## P42/nmc-phase ZrO2 whose cation sites are 3.12% Ba and whose O sites are 1.56% vacant, the vacancies compensating the dopant, epitaxially strained to the (001) plane of the polar phase at +1% biaxial strain, in its own lowest-energy orientation, single Zr31BaO63 SQS
DFT (LDA) results
remark: the same calculation in r2SCAN+rVV10 missed its lab check; the tetragonal cell is distorted, and is tetragonal only on average
energy relative to the polar Pca21 film: 26.9 meV per formula unit

## centrosymmetric orthorhombic (Pbcn) HfO2 with Ce dopants on 6.25% of the metal sites, epitaxially strained to the (001) plane of the polar phase at 0% biaxial strain, in its own lowest-energy orientation, single Hf30Ce2O64 SQS
DFT-r2SCAN results
remark: not checked against measurements
energy relative to the polar Pca21 film: 39.9 meV per formula unit

## Hf0.5Zr0.5O2 (Pca2₁) doped with Ti at 6.25% of the cation sublattice, epitaxially strained to the (001) plane of the polar phase at +2% biaxial strain, in its own lowest-energy orientation, single Hf15Zr15Ti2O64 SQS
DFT-PBEsol results
remark: not checked against measurements
energy relative to the polar Pca21 film: -11.2 meV per formula unit

## polar orthorhombic (Pca21) HfO2, clamped to the polar phase's (111) plane at +2% biaxial strain, in its own lowest orientation
DFT (LDA) results
remark: not checked against measurements
energy relative to the polar Pca21 film: 0.0 meV per formula unit

## strontium-doped HfO2, antipolar orthorhombic phase (Pbca), 3.12% of cation sites doped, 1.56% of oxygen sites vacant as compensation, epitaxially strained to the (001) plane of the polar phase at +1% biaxial strain, in its own lowest-energy orientation, single Hf31SrO63 SQS
DFT (LDA) results
remark: not checked against measurements
energy relative to the polar Pca21 film: -22.5 meV per formula unit

## Y-doped monoclinic Hf0.5Zr0.5O2 (P21/c) with Y on 6.25% of cation sites and charge-compensating vacancies on 1.56% of O sites, epitaxially strained to the (111) plane of the polar phase at 0% biaxial strain, in its own lowest-energy orientation, single Hf15Zr15Y2O63 SQS
r2SCAN+rVV10 results
remark: not checked against measurements; the monoclinic phase is strongly distorted
energy relative to the polar Pca21 film: 43.0 meV per formula unit

## monoclinic (P21/c) ZrO2 with Sc on 6.25% of the cation sites and compensating vacancies on 1.56% of the O sites, clamped to the polar phase's (001) plane at -2% biaxial strain, in its own lowest orientation, one quasi-random Zr30Sc2O63 cell
DFT (LDA) results
remark: not checked against measurements
energy relative to the polar Pca21 film: -25.6 meV per formula unit

## vacancy-compensated Ga-doped Pca2₁ Hf0.5Zr0.5O2, Ga on 6.25% of cation sites and vacancies on 1.56% of O sites, epitaxially strained to the (001) plane of the polar phase at +2% biaxial strain, in its own lowest-energy orientation, single Hf15Zr15Ga2O63 SQS
DFT (LDA) results
remark: not checked against measurements
energy relative to the polar Pca21 film: -11.7 meV per formula unit

## Mg-doped monoclinic HfO2 (P21/c) with Mg on 3.12% of cation sites and charge-compensating vacancies on 1.56% of O sites, epitaxially strained to the (111) plane of the polar phase at +1% biaxial strain, in its own lowest-energy orientation, single Hf31MgO63 SQS
DFT (LDA) results
remark: not checked against measurements
energy relative to the polar Pca21 film: 22.5 meV per formula unit

## Ge-substituted Hf0.5Zr0.5O2 (monoclinic, P21/c) with a Ge cation fraction of 6.25%, epitaxially strained to the (111) plane of the polar phase at 0% biaxial strain, in its own lowest-energy orientation, single Hf15Zr15Ge2O64 SQS
HSE06 on r2SCAN+rVV10 geometries results
remark: not checked against measurements; the monoclinic phase is strongly distorted
energy relative to the polar Pca21 film: -10.4 meV per formula unit

## Ti-doped t-HfO2 (P42/nmc, 6.25% Ti on cation sites), epitaxially strained to the (111) plane of the polar phase at -3% biaxial strain, in its own lowest-energy orientation, single Hf30Ti2O64 SQS
r2SCAN+rVV10 results
remark: this method missed its lab check; the tetragonal cell is distorted, and is tetragonal only on average
energy relative to the polar Pca21 film: -15.8 meV per formula unit

## vacancy-compensated Al-doped Pca2₁ HfO2, Al on 6.25% of cation sites and vacancies on 1.56% of O sites, epitaxially strained to the (001) plane of the polar phase at +1% biaxial strain, in its own lowest-energy orientation, single Hf30Al2O63 SQS
r2SCAN+rVV10 results
remark: not checked against measurements
energy relative to the polar Pca21 film: -5.2 meV per formula unit

## Ce-substituted Hf0.5Zr0.5O2 (monoclinic, P21/c) with a Ce cation fraction of 6.25%, epitaxially strained to the (111) plane of the polar phase at -1% biaxial strain, in its own lowest-energy orientation, single Hf15Zr15Ce2O64 SQS
DFT-PBEsol results
remark: not checked against measurements; the monoclinic phase is strongly distorted
energy relative to the polar Pca21 film: 23.1 meV per formula unit

## ZrO2 (Pca2₁) doped with Ti at 6.25% of the cation sublattice, epitaxially strained to the (001) plane of the polar phase at -2% biaxial strain, in its own lowest-energy orientation, single Zr30Ti2O64 SQS
r2SCAN+rVV10 results
remark: not checked against measurements
energy relative to the polar Pca21 film: -18.8 meV per formula unit

## P42/nmc-phase ZrO2 whose cation sites are 3.12% Mg and whose O sites are 1.56% vacant, the vacancies compensating the dopant, epitaxially strained to the (001) plane of the polar phase at 0% biaxial strain, in its own lowest-energy orientation, single Zr31MgO63 SQS
HSE06 on r2SCAN+rVV10 geometries results
remark: the same calculation in r2SCAN+rVV10 missed its lab check
energy relative to the polar Pca21 film: 27.8 meV per formula unit

## vacancy-compensated Y-doped Pca2₁ ZrO2, Y on 6.25% of cation sites and vacancies on 1.56% of O sites, epitaxially strained to the (001) plane of the polar phase at +2% biaxial strain, in its own lowest-energy orientation, single Zr30Y2O63 SQS
r2SCAN+rVV10 results
remark: not checked against measurements
energy relative to the polar Pca21 film: -13.9 meV per formula unit

## antipolar orthorhombic Pbca ZrO2, epitaxially strained to the (001) plane of the polar phase at +1% biaxial strain, in its own lowest-energy orientation
HSE06 on r2SCAN+rVV10 geometries results
remark: not checked against measurements
energy relative to the polar Pca21 film: -8.0 meV per formula unit

## P42/nmc-phase ZrO2 whose cation sites are 3.12% Ca and whose O sites are 1.56% vacant, the vacancies compensating the dopant, epitaxially strained to the (001) plane of the polar phase at -3% biaxial strain, in its own lowest-energy orientation, single Zr31CaO63 SQS
r2SCAN+rVV10 results
remark: this method missed its lab check
energy relative to the polar Pca21 film: -19.8 meV per formula unit

## antipolar orthorhombic (Pbca) HfO2 with Ba on 3.12% of the cation sites and compensating vacancies on 1.56% of the O sites, clamped to the polar phase's (111) plane at +2% biaxial strain, in its own lowest orientation, one quasi-random Hf31BaO63 cell
DFT-r2SCAN results
remark: not checked against measurements
energy relative to the polar Pca21 film: -4.8 meV per formula unit